DFT results

Task: estimate the HSE result for tetragonal RbScHf₂O₆ (P4/mmm).
Answer: calculated lowest direct bandgap 3.294 eV